Mn1 Ru2 Sn1(111) surface [Fm-3m], terminated by half a layer of Mn, with Ru beneath / r2SCAN / sphere-integrated magnetisation of the outermost manganese atoms 4.01 Bohr magnetons
Dy1 Fe1 O3(001) surface [Pnma], O-terminated, with 2 O and Dy beneath / r2SCAN+U (remark: 4f moments left out) / sphere-integrated magnetisation of the outermost iron atoms 3.78 Bohr magnetons
Co1 Sn1 Tm1(001) surface [Pnma], Tm-terminated, with Sn beneath / r2SCAN (remark: 4f moments left out) / sphere-integrated magnetisation of the outermost cobalt atoms 1.54 Bohr magnetons
CeRu2B2 [Fddd], (111) surface, ending in Ce over B / r2SCAN / sphere-integrated magnetisation of the outermost cerium atoms 0.97 Bohr magnetons
Br9 Cs3 Nb2(10-11) surface [P6_3/mmc], Br-terminated, with Cs beneath / r2SCAN+rVV10 / sphere-integrated magnetisation of the outermost niobium atoms 0.54 Bohr magnetons
NiAs-type FeSb(0001) surface [P6_3/mmc], terminated by half a layer of Fe, with Sb beneath / r2SCAN / sphere-integrated magnetisation of the outermost iron atoms 2.93 Bohr magnetons
Gd1 Pd2 Si1(101) surface [Pnma], Gd-terminated, with Gd and Pd2Si beneath / r2SCAN / sphere-integrated magnetisation of the outermost gadolinium atoms 7.05 Bohr magnetons
C1 Cr2 La1 Si2(100) surface [P4/mmm], terminated by half a layer of CrSi2, with LaCrC beneath / r2SCAN / sphere-integrated magnetisation of the outermost chromium atoms 1.62 Bohr magnetons
Au1 F12 Sb2(001) surface [P-1], F-terminated, with F and SbF beneath / r2SCAN+rVV10 / sphere-integrated magnetisation of the outermost gold atoms 0.62 Bohr magnetons
Co2 Mg1 Si1(100) surface [P4/mmm], terminated by half a layer of MgSi, with 2 Co beneath / r2SCAN / sphere-integrated magnetisation of the outermost cobalt atoms 1.17 Bohr magnetons
F6 Rh1 Sr1(01-1) surface [P-1], F-terminated, with F and F beneath / r2SCAN / sphere-integrated magnetisation of the outermost rhodium atoms 0.57 Bohr magnetons
Ba2 Cr1 O4(001) surface [P2_1/c], Ba-terminated, with O, pattern: 2 of 2 that end so beneath / r2SCAN+U / sphere-integrated magnetisation of the outermost chromium atoms 1.47 Bohr magnetons
inverse spinel CuGa2O4(101) surface [Imma], terminated by half a layer of Cu, with Ga beneath / r2SCAN / sphere-integrated magnetisation of the outermost copper atoms 0.12 Bohr magnetons
Ti2CoPd [P4/mmm], (100) surface, ending in half a plane of CoPd over 2 Ti / r2SCAN / sphere-integrated magnetisation of the outermost cobalt atoms 1.33 Bohr magnetons
Pd2 V1(011) surface [Immm], Pd-terminated, with V beneath / r2SCAN / sphere-integrated magnetisation of the outermost vanadium atoms 1.86 Bohr magnetons
BaLa2MnS5 [I4/mcm], (112) surface, ending in half a plane of Mn2S2 over S / r2SCAN / sphere-integrated magnetisation of the outermost manganese atoms 4.04 Bohr magnetons